- WMoS4, neutral Mo on the W site in a sheet, 36 atoms per supercell: PBE0 E_vac − E_VBM 6.69 eV
- rhombohedral CdZn4S4Se in R3m: Stillinger-Weber (force field) Hill shear modulus 33.85 GPa, VRH Young's modulus 89.11 GPa, elastic stiffness c11 127.6 GPa, elastic stiffness c12 55.89 GPa, elastic stiffness c13 56.01 GPa, elastic stiffness c33 137.4 GPa
- 3R-Ta2CS2 in R-3m, sheet, 1 layer: PBE+D3(BJ) average distance from each atom to its closest neighbor 2.329 Å, distance between the outermost atomic planes 5.627 Å, a-axis lattice constant 3.259 Å
- monoclinic BaBiO3 in C2/m, N substituting for O (3-fold site), 16.7% N: r²SCAN mean density of states in a window of roughly ±0.4 eV centred on EF 0.118 states/eV per atom